First-principles data

compound & space group & case & theory & volume per atom [A^3/atom] \\
\hline
monoclinic RhCs3F6 & #12 & uniaxially strained by +1% along [010] & r2SCAN meta-GGA & 21.4 \\
Ti3VS6 & R-3 & - & MACE-MPA-0 (machine-learned potential) & 17.3 \\
tetragonal NaTl2SbO4 & #82 & - & B1WC & 19.5 \\
Ge3SiC6 & R3m & - & GFN1-xTB (tight binding) & 11.4 \\